A complex of antisite Si on the C sublattice and a vanadium-on-Si substitution in 4H-silicon carbide (space group P6₃mc) (4H host, defect of charge +3 at the C site having 4 Si atoms between 1.88 and 1.90 Å away) was studied in r²SCAN, where its mean QTAIM charge q(Si) of 3 atoms 2.0 Å from the centre of the defect equals 2.09 e, its mean QTAIM charge q(C) of 2 atoms 2.5 Å from the centre of the defect equals -2.58 e, its mean QTAIM charge q(C) of 2 atoms 2.6 Å from the centre of the defect equals -2.62 e, its Q_Si (Bader, single atom at r = 2.8 Å from the defect centre) equals 2.34 e, its mean QTAIM charge q(Si) of 2 atoms 3.0 Å from the centre of the defect equals 2.67 e and its Q_Si (Bader, single atom at r = 3.1 Å from the defect centre) equals 2.70 e.